reaction W(N(CH3)2)2* → W(CH3NCH2)(N(CH3)2)* + H* on Si-terminated tetragonal WSi2(112) | r2SCAN+rVV10//rev-vdW-DF2 (remark: the same calculation in rev-vdW-DF2 missed its lab check) | activation barrier from the adsorbed reactant 0.97 eV
Al(CH$_{3}$CH(CH$_{2}$)CH$_{3}$)(CH$_{3}$O)* decomposition to Al(CH$_{3}$CH(CH$_{2}$)CH$_{3}$)* and CH$_{3}$O* on aluminum-terminated Al$_{3}$Ta(110) | optB88-vdW//rev-vdW-DF2 (remark: this method puts whole depositions too far uphill) | reaction energy (each species adsorbed separately) 0.63 eV
the reaction CH2NH* → CH2* + NH* on Ru(0001) | optB88-vdW//rev-vdW-DF2 (remark: not checked against measurements) | reaction energy (each species adsorbed separately) -0.77 eV
Si(001)-2x1:Br, reaction H2(g) + Br* → H* + HBr(g) (exchange with a surface group; the two bonds swap partners) at a surface Si atom, surface supercell of 2.36 nm² | RPBE//r2SCAN+rVV10 (remark: not checked against measurements) | activation barrier (from the adsorbed state) 2.38 eV | transition-state energy (relative to the separated reactants) 2.39 eV | reverse barrier (from the adsorbed products) 1.98 eV